Y2Cu2Sn [Cmmm, #65]; RPBE; adsorption energy of atomic hydrogen at the GGA-RPBE level -0.619 eV; DFT-RPBE CO adsorption energy -1.13 eV; relative adsorption energy E_ad(H) − E_ad(CO) at the RPBE level 0.51 eV
zirconium phosphite (Zr(HPO3)2) [P-3m1, #164], (0001) surface plane; r2SCAN+D4; IP 6.91 eV